Computed values

formula	symmetry	system	theory	remark	energy of formation [eV]
Ca2YCu2	P4/mbm	neutral O interstitial, 30-atom cell, from the pure elements	vdW-DF-C09	doubtful: it includes the strain energy of another functional's geometry	-6.4